{"compound": "Ba2Pd2Sn", "space_group": "Fdd2", "method": "r²SCAN", "elastic constant (C44) [GPa]": 13.8, "elastic constant (C55) [GPa]": 18.1, "elastic constant (C66) [GPa]": 25.8}
{"compound": "Sr2PdPtSn4", "space_group": "Amm2", "method": "r²SCAN", "elastic constant (C44) [GPa]": 17.6, "elastic constant (C55) [GPa]": 14.5, "elastic constant (C66) [GPa]": 51.2}
{"compound": "Y2Ni4ZnGa3", "space_group": "P-4m2", "method": "r²SCAN", "elastic constant (C11) [GPa]": 141, "elastic constant (C12) [GPa]": 90.8, "elastic constant (C13) [GPa]": 118, "elastic constant (C33) [GPa]": 139, "elastic constant (C44) [GPa]": 50.4, "elastic constant (C66) [GPa]": 41.8}
{"compound": "ZrNb2Ge", "space_group": "Cmcm", "method": "r²SCAN", "elastic constant (C44) [GPa]": 70.4, "elastic constant (C55) [GPa]": 104, "elastic constant (C66) [GPa]": 65.1}
{"compound": "Ca2RuIrSn4", "space_group": "Amm2", "method": "r²SCAN", "elastic constant (C11) [GPa]": 113, "elastic constant (C12) [GPa]": 84.7, "elastic constant (C13) [GPa]": 50.6, "elastic constant (C22) [GPa]": 146, "elastic constant (C23) [GPa]": 48.9, "elastic constant (C33) [GPa]": 116}
{"compound": "RbZn(HSeO3)2Br", "space_group": "P2/c", "method": "r²SCAN", "elastic constant (C44) [GPa]": 16.9, "elastic constant (C55) [GPa]": 15.0, "elastic constant (C66) [GPa]": 9.2, "elastic constant (C15) [GPa]": 0.1, "elastic constant (C25) [GPa]": 1.7, "elastic constant (C35) [GPa]": -10.0}
{"compound": "La8Si5Sb", "space_group": "I-4", "method": "r²SCAN", "elastic constant (C16) [GPa]": 2.6}
{"compound": "CuPdO2", "space_group": "Pmna", "method": "r²SCAN", "elastic constant (C11) [GPa]": 378, "elastic constant (C12) [GPa]": 147, "elastic constant (C13) [GPa]": 150, "elastic constant (C22) [GPa]": 182, "elastic constant (C23) [GPa]": 150, "elastic constant (C33) [GPa]": 185}
{"compound": "NbPd8Al2", "space_group": "C2/m", "method": "r²SCAN", "elastic constant (C44) [GPa]": 74.8, "elastic constant (C55) [GPa]": 28.0, "elastic constant (C66) [GPa]": 92.2, "elastic constant (C15) [GPa]": -5.6, "elastic constant (C25) [GPa]": 20.2, "elastic constant (C35) [GPa]": 3.2}
{"compound": "Ba3Ta2S8", "space_group": "P2/m", "method": "r²SCAN+rVV10", "elastic constant (C11) [GPa]": 68.9, "elastic constant (C12) [GPa]": 25.2, "elastic constant (C13) [GPa]": 39.6, "elastic constant (C22) [GPa]": 88.7, "elastic constant (C23) [GPa]": 29.2, "elastic constant (C33) [GPa]": 88.8}
{"compound": "MgTi3V5O16", "space_group": "P1", "method": "r²SCAN+U", "elastic constant (C44) [GPa]": 55.3, "elastic constant (C55) [GPa]": 49.7, "elastic constant (C66) [GPa]": 88.2, "elastic constant (C14) [GPa]": -6.0, "elastic constant (C15) [GPa]": 0.7, "elastic constant (C16) [GPa]": -3.8}
{"compound": "TiPt6Sn", "space_group": "P4/mmm", "method": "r²SCAN", "elastic constant (C11) [GPa]": 322, "elastic constant (C12) [GPa]": 197, "elastic constant (C13) [GPa]": 191, "elastic constant (C33) [GPa]": 308, "elastic constant (C44) [GPa]": 86.0, "elastic constant (C66) [GPa]": 107}
{"compound": "ordered CaMg0.25Zn0.75", "space_group": "R-3m", "method": "r²SCAN", "elastic constant (C11) [GPa]": 64.7, "elastic constant (C12) [GPa]": 22.2, "elastic constant (C13) [GPa]": 12.5, "elastic constant (C33) [GPa]": 74.7, "elastic constant (C44) [GPa]": 18.9, "elastic constant (C14) [GPa]": -8.1}
{"compound": "Sr2HgO2Br2", "space_group": "C2/m", "method": "r²SCAN", "elastic constant (C11) [GPa]": 82.0, "elastic constant (C12) [GPa]": 33.0, "elastic constant (C13) [GPa]": 32.7, "elastic constant (C22) [GPa]": 68.9, "elastic constant (C23) [GPa]": 28.7, "elastic constant (C33) [GPa]": 61.6}
{"compound": "C20H20Cl2N4PtS4", "space_group": "P-1", "method": "r²SCAN+rVV10", "elastic constant (C45) [GPa]": -0.4, "elastic constant (C46) [GPa]": 1.1, "elastic constant (C56) [GPa]": 1.3}
{"compound": "ramanite-(Cs) (CsB5O6(OH)4·2H2O)", "method": "r²SCAN+rVV10", "elastic constant (C44) [GPa]": 3.0, "elastic constant (C55) [GPa]": 2.1, "elastic constant (C66) [GPa]": 12.9, "elastic constant (C15) [GPa]": -1.9, "elastic constant (C25) [GPa]": 2.1, "elastic constant (C35) [GPa]": -0.6}
{"compound": "Al6Ge5", "space_group": "R-3c", "method": "r²SCAN", "elastic constant (C11) [GPa]": 143, "elastic constant (C12) [GPa]": 39.0, "elastic constant (C13) [GPa]": 32.4, "elastic constant (C33) [GPa]": 174, "elastic constant (C44) [GPa]": 41.9, "elastic constant (C14) [GPa]": -0.4}
{"compound": "La8Rh2C", "space_group": "C2/m", "method": "r²SCAN", "elastic constant (C46) [GPa]": -1.3}
{"compound": "La3Ni2Ga4", "space_group": "C2/m", "method": "r²SCAN", "elastic constant (C44) [GPa]": 42.5, "elastic constant (C55) [GPa]": 27.2, "elastic constant (C66) [GPa]": 30.6, "elastic constant (C15) [GPa]": -14.7, "elastic constant (C25) [GPa]": -8.0, "elastic constant (C35) [GPa]": -12.2}
{"compound": "Mg4Sn3", "space_group": "Immm", "method": "r²SCAN", "elastic constant (C11) [GPa]": 71.4, "elastic constant (C12) [GPa]": 30.6, "elastic constant (C13) [GPa]": 39.7, "elastic constant (C22) [GPa]": 91.4, "elastic constant (C23) [GPa]": 30.5, "elastic constant (C33) [GPa]": 80.3}
{"compound": "Ca2PdAlO6", "space_group": "P21/c", "method": "r²SCAN", "elastic constant (C46) [GPa]": -5.7}
{"compound": "ScP5", "space_group": "P21/m", "method": "r²SCAN", "elastic constant (C11) [GPa]": 137, "elastic constant (C12) [GPa]": 32.0, "elastic constant (C13) [GPa]": 26.3, "elastic constant (C22) [GPa]": 187, "elastic constant (C23) [GPa]": 32.2, "elastic constant (C33) [GPa]": 159}
{"compound": "C9H7AgN2", "space_group": "P21", "method": "r²SCAN+rVV10", "elastic constant (C44) [GPa]": 1.5, "elastic constant (C55) [GPa]": 8.9, "elastic constant (C66) [GPa]": 2.5, "elastic constant (C15) [GPa]": 0.3, "elastic constant (C25) [GPa]": -1.3, "elastic constant (C35) [GPa]": -16.7}
{"compound": "CaFe2(SeO3)4", "space_group": "P1", "method": "r²SCAN+U", "elastic constant (C45) [GPa]": -3.4, "elastic constant (C46) [GPa]": -1.6, "elastic constant (C56) [GPa]": -6.5}